orthorhombic Ca<sub>2</sub>ZnWN<sub>4</sub> (Pmn2<sub>1</sub>), mobile holes (h⁺)
functional: HSE06 + SOC
peak relaxation-time-normalized power factor at 300 K: 15 ×10¹⁰ W/(m K² s)
peak relaxation-time-normalized power factor at 600 K: 21 ×10¹⁰ W/(m K² s)
peak relaxation-time-normalized power factor at 900 K: 23 ×10¹⁰ W/(m K² s)

tetragonal MoO<sub>3</sub> (P4/nmm), mobile holes (h⁺)
functional: r2SCAN + SOC
remark: The undoped crystal's own electrons and holes change the coefficient by 10 μV/K or more up to 10²⁰ per cm³ at 300 K, up to 10²⁰ at 600 K and up to 10²¹ at 900 K, and the second set's often at heavier doping and lower temperature too. Those values, of which some even have their sign reversed, hang on the gap, and on giving electrons and holes the same relaxation time. r2SCAN usually makes a gap too narrow. HSE06 gives these bands a gap of 0.82 eV
peak relaxation-time-normalized power factor at 300 K: 14 ×10¹⁰ W/(m K² s)
peak relaxation-time-normalized power factor at 600 K: 25 ×10¹⁰ W/(m K² s)
peak relaxation-time-normalized power factor at 900 K: 29 ×10¹⁰ W/(m K² s)

Y<sub>2</sub>Zr<sub>2</sub>O<sub>7</sub> pyrochlore, free carriers (electrons)
functional: HSE06 + SOC
peak relaxation-time-normalized power factor at 300 K: 3.4 ×10¹⁰ W/(m K² s)
peak relaxation-time-normalized power factor at 600 K: 8.8 ×10¹⁰ W/(m K² s)
peak relaxation-time-normalized power factor at 900 K: 15 ×10¹⁰ W/(m K² s)

HoOF (R-3m), holes
functional: HSE06 hybrid DFT
peak relaxation-time-normalized power factor at 300 K: 18 ×10¹⁰ W/(m K² s)
peak relaxation-time-normalized power factor at 600 K: 32 ×10¹⁰ W/(m K² s)
peak relaxation-time-normalized power factor at 900 K: 39 ×10¹⁰ W/(m K² s)

ZnInGaTeS3 (P1), electrons
functional: HSE06 + SOC
maximum power factor per unit relaxation time (PF/τ) for Seebeck magnitudes ≥ 100 μV/K at 300 K: 1.9 ×10¹⁰ W/(m K² s)
maximum power factor per unit relaxation time (PF/τ) for Seebeck magnitudes ≥ 100 μV/K at 600 K: 5.8 ×10¹⁰ W/(m K² s)
maximum power factor per unit relaxation time (PF/τ) for Seebeck magnitudes ≥ 100 μV/K at 900 K: 16 ×10¹⁰ W/(m K² s)

orthorhombic SrAgAsO<sub>4</sub> (Cmcm), free carriers (electrons)
functional: HSE06 + SOC
peak relaxation-time-normalized power factor at 300 K: 2.6 ×10¹⁰ W/(m K² s)
peak relaxation-time-normalized power factor at 600 K: 7.4 ×10¹⁰ W/(m K² s)
peak relaxation-time-normalized power factor at 900 K: 13 ×10¹⁰ W/(m K² s)

monoclinic Ag<sub>2</sub>HgSiTe<sub>2</sub>Se<sub>2</sub> (C2), mobile holes (h⁺)
functional: r2SCAN + SOC
remark: The undoped crystal's own electrons and holes change the coefficient by 10 μV/K or more up to 10¹⁸ per cm³ at 600 K and up to 10¹⁹ at 900 K, and the second set's often at heavier doping and lower temperature too. Those values, of which some even have their sign reversed, hang on the gap, and on giving electrons and holes the same relaxation time. r2SCAN usually makes a gap too narrow. HSE06 gives these bands a gap of 0.88 eV
peak relaxation-time-normalized power factor at 300 K: 15 ×10¹⁰ W/(m K² s)
peak relaxation-time-normalized power factor at 600 K: 36 ×10¹⁰ W/(m K² s)
peak relaxation-time-normalized power factor at 900 K: 49 ×10¹⁰ W/(m K² s)

tetragonal Cu<sub>2</sub>CdSiS<sub>4</sub> (I-42m), free carriers (electrons)
functional: HSE06 + SOC
peak relaxation-time-normalized power factor at 300 K: 1.9 ×10¹⁰ W/(m K² s)
peak relaxation-time-normalized power factor at 600 K: 5.2 ×10¹⁰ W/(m K² s)
peak relaxation-time-normalized power factor at 900 K: 13 ×10¹⁰ W/(m K² s)